Within DFT-PBE, La2GaYO6 (space group R-3) is found to have a calculated smallest direct gap of 4.412 eV.
Within PBE+D3(BJ), TaWS2Se2 (space group P-6m2) is found to have a cell volume per atom of 19.3 A^3/atom.
Ti2MoN3 (space group I4/mmm) was studied in LAK, where its calculated VBM–CBM gap equals 0.00 eV.
boron nitride (space group P-6m2) (+1.5% uniaxial strain along [11-20]) was studied in rev-vdW-DF2, where its wavenumber of the lowest-lying optical phonon at the Brillouin zone centre (negative if imaginary) equals 48.64 cm-1.
Within DFT-PBE, InGaO3 (space group R32) (-2.4% biaxial strain in the (0001) plane) is found to have a mean biaxial stress (tension positive) of -8.918 GPa.
Within DFT-PBE, TiHfCN (space group P4/mmm) is found to have a cell volume per atom of 11.0 A^3/atom.
RbAgO (space group I4/mmm) was studied in HSE06@PBE, where its calculated VBM–CBM gap equals 2.89 eV.
Ru2SnSeS2 (space group Pc) (+2% uniaxial strain along [010]) was studied in DFT-PBEsol, where its unit cell dimension a equals 6.092 Å, its lattice constant b equals 6.142 Å, its unit-cell parameter c equals 6.078 Å, its density ρ equals 7.302 g/cm3, its avg. NN distance rNN equals 2.363 Å and its shortest S–neighbor distance in the first coordination shell equals 2.260 Å.
A two-dimensional crystal of TbLaTe6 was studied in DFT-PBEsol, where its D(E) averaged from about 0.2 eV below to about 0.2 eV above EF equals 0.939 states/eV per atom, its spin polarisation of the electronic states near the Fermi level equals -73.81 % and its maximum local spin moment equals 5.874 Bohr magnetons.
Within SevenNet-0 (machine-learned potential), CsRbZrCl6 (space group F-43m) is found to have a ΔEf of -2.06 eV per atom.
Within DFT (LDA), NaAu2N (space group P4/mmm) is found to have a cell volume per atom of 20.1 A^3/atom.
Within DFT-PBE, Zr2CN (space group R-3m) (+1% biaxial strain in the (0001) plane) is found to have a D(E) averaged from about 0.2 eV below to about 0.2 eV above EF of 0.258 states/eV per atom, an avg. Fermi velocity vF of 7.984 10⁵ m/s, a strain energy Es of 3.799 meV/atom and a mean biaxial stress (tension positive) of 4.850 GPa.
Within DFT-PBEsol, MnCoF4 (space group Cmmm) (-0.8% uniaxial strain along [100]) is found to have a unit cell dimension a of 6.653 Å, a lattice constant b of 6.704 Å, a unit-cell parameter c of 3.225 Å, a density ρ of 4.384 g/cm3, an avg. NN distance rNN of 2.024 Å and a shortest F–neighbor distance in the first coordination shell of 1.985 Å.
Within hybrid DFT (HSE06), titanium dioxide (space group P42/mnm) (on the lattice of SnO2) is found to have a calculated VBM–CBM gap of 2.96 eV. In experiments on unstrained TiO2 (rutile, P42/mnm), the band gap is 3.0 eV.
Within DFT-PBE, Zr3Ti4N7 (space group Immm) (-3% biaxial strain in the (100) plane) is found to have a cell volume per atom of 10.3 A^3/atom.
Cd3HgTe4 (space group Cm) (-1.5% biaxial strain in the (010) plane, other dimensions held) was studied in DFT-PBEsol, where its strain energy Es equals 5.093 meV/atom and its mean biaxial stress (tension positive) equals -1.488 GPa.